{"compound": "(100)-oriented CaCuP₂ surface", "space_group": "Cmcm", "system": "10.2 Å thick film", "method": "DFT (LDA)", "remark": "doubtful: it includes the strain energy of another functional's geometry", "surface energy [J/m2]": 1.17}
{"compound": "(112̄0)-oriented KMnSbI₆ surface", "space_group": "P312", "system": "11.3 Å thick film", "method": "DFT-PBEsol", "surface energy [J/m2]": 0.14}
{"compound": "(112̄0)-oriented ZrCrAlC surface", "space_group": "P6̄m2", "system": "4.6 Å thick film", "method": "MACE-MPA-0 (machine-learned potential)", "surface energy [J/m2]": 1.95}
{"compound": "(001)-oriented FeAs₄ surface", "space_group": "C2/m", "system": "13.9 Å thick film", "method": "rev-vdW-DF2", "remark": "doubtful: it includes the strain energy of another functional's geometry", "surface energy [J/m2]": 1.31}
{"compound": "Pt2NiCuAl6", "space_group": "P3m1", "system": "(11-20) surface, 6.2 Å film", "method": "DFT-PBEsol", "surface energy [J/m2]": 1.58}
{"compound": "Y2ZrZn3", "space_group": "P-3m1", "system": "(10-10) surface, 8.4 Å film", "method": "DFT-r2SCAN", "surface energy [J/m2]": 1.34}
{"compound": "Ti2W2C3", "space_group": "C2/m", "system": "(001) surface, 10.3 Å film", "method": "DFT-PBEsol", "surface energy [J/m2]": 3.01}
{"compound": "(001)-oriented IrSbAs surface", "space_group": "P2₁/c", "system": "5.9 Å thick film", "method": "DFT (LDA)", "remark": "doubtful: it includes the strain energy of another functional's geometry", "surface energy [J/m2]": 1.32}
{"compound": "Nb2IrPd", "space_group": "P4/mmm", "system": "(110) surface, 7.9 Å film", "method": "DFT-HSE06", "remark": "doubtful: it includes the strain energy of another functional's geometry", "surface energy [J/m2]": 2.43}
{"compound": "(010)-oriented Zr₂TiIr₂In₃ surface", "space_group": "Amm2", "system": "19.3 Å thick film", "method": "MACE-MPA-0 (machine-learned potential)", "surface energy [J/m2]": 1.56}
{"compound": "La2Cu2O5", "space_group": "C2/m", "system": "(100) surface, 18.3 Å film", "method": "OFR2", "remark": "doubtful: it includes the strain energy of another functional's geometry", "surface energy [J/m2]": 0.62}
{"compound": "MgZrPtPd", "space_group": "F-43m", "system": "(110) surface, 6.9 Å film", "method": "EAM (force field)", "surface energy [J/m2]": 1.46}
{"compound": "(101̄0)-oriented ScHf₂N₃ surface", "space_group": "P3̄m1", "system": "5.5 Å thick film", "method": "DFT-PBEsol", "surface energy [J/m2]": 3.31}
{"compound": "(001)-oriented KNaZnO₂ surface", "space_group": "C2/c", "system": "8.9 Å thick film", "method": "DFT-HSE06", "surface energy [J/m2]": 0.49}
{"compound": "(100)-oriented Nb₈Co surface", "space_group": "I4/mmm", "system": "19.2 Å thick film", "method": "DFT-HSE06", "remark": "doubtful: it includes the strain energy of another functional's geometry", "surface energy [J/m2]": 2.76}
{"compound": "Zr3Fe", "space_group": "Cmcm", "system": "(100) surface, 8.1 Å film", "method": "DFT-HSE06", "remark": "doubtful: it includes the strain energy of another functional's geometry", "surface energy [J/m2]": 1.13}
{"compound": "(100)-oriented Ni₇GaP₂ surface", "space_group": "I4/mmm", "system": "5.4 Å thick film", "method": "MACE-MPA-0 (machine-learned potential)", "surface energy [J/m2]": 1.75}
{"compound": "MgSc2Zn", "space_group": "Fm-3m", "system": "(110) surface, 9.7 Å film", "method": "PET-OMAD-S (machine-learned potential)", "surface energy [J/m2]": 1.10}
{"compound": "(010)-oriented MgLa₂Co₂ surface", "space_group": "Immm", "system": "5.7 Å thick film", "method": "DFT-HSE06", "remark": "doubtful: it includes the strain energy of another functional's geometry", "surface energy [J/m2]": 0.80}
{"compound": "TeO₂ (tellurium(IV) oxide)", "space_group": "Fdd2", "system": "(010) slab, 10.6 Å thick film", "method": "DFT-PBEsol", "surface energy [J/m2]": 0.51}
{"compound": "(110)-oriented PdAgZnIn surface", "space_group": "F4̄3m", "system": "6.8 Å thick film", "method": "DFT-PBEsol", "surface energy [J/m2]": 0.94}
{"compound": "(100)-oriented KAuTe₂ surface", "space_group": "P4/mbm", "system": "12.1 Å thick film", "method": "WC", "remark": "doubtful: it includes the strain energy of another functional's geometry", "surface energy [J/m2]": 0.14}
{"compound": "CrPtNi3", "space_group": "C2/m", "system": "(010) surface, 3.6 Å film", "method": "DFT-HSE06", "remark": "doubtful: it includes the strain energy of another functional's geometry", "surface energy [J/m2]": 2.31}
{"compound": "(100)-oriented La₆AgGa surface", "space_group": "I4/mmm", "system": "8.0 Å thick film", "method": "HSEsol", "remark": "doubtful: it includes the strain energy of another functional's geometry", "surface energy [J/m2]": 0.78}
{"compound": "(010)-oriented V₂Mo₁₃ surface", "space_group": "P1̄", "system": "12.7 Å thick film", "method": "r²SCAN+SOC", "remark": "doubtful: it includes the strain energy of another functional's geometry", "surface energy [J/m2]": 3.24}
{"compound": "(100)-oriented Na₂AgPO₄ surface", "space_group": "I4̄2m", "system": "12.1 Å thick film", "method": "DFT-PBEsol", "surface energy [J/m2]": 0.76}
{"compound": "BaZn2", "space_group": "Imma", "system": "(110) surface, 6.3 Å film", "method": "AM05", "remark": "doubtful: it includes the strain energy of another functional's geometry", "surface energy [J/m2]": 1.10}
{"compound": "YRhAu2", "space_group": "I-4m2", "system": "(100) surface, 10.4 Å film", "method": "DFT (LDA)", "remark": "doubtful: it includes the strain energy of another functional's geometry", "surface energy [J/m2]": 1.85}
{"compound": "MgTe (magnesium telluride)", "space_group": "P4₂/mnm", "system": "(100) slab, 11.6 Å thick film", "method": "PET-OMat-S+D3(BJ) (machine-learned potential)", "surface energy [J/m2]": 0.29}
{"compound": "(100)-oriented AcHO₂ surface", "space_group": "P2₁", "system": "8.5 Å thick film", "method": "SevenNet-l3i5 (machine-learned potential)", "remark": "doubtful", "surface energy [J/m2]": 0.45}
{"compound": "(101̄0)-oriented Fe₃In surface", "space_group": "P6₃/mmc", "system": "9.3 Å thick film", "method": "SOGGA", "remark": "doubtful: it includes the strain energy of another functional's geometry", "surface energy [J/m2]": 1.72}
{"compound": "(110)-oriented ordered InP₀.₅Sb₀.₅ surface", "space_group": "I4̄2d", "system": "4.4 Å thick film", "method": "PET-OMat-S (machine-learned potential)", "surface energy [J/m2]": 0.35}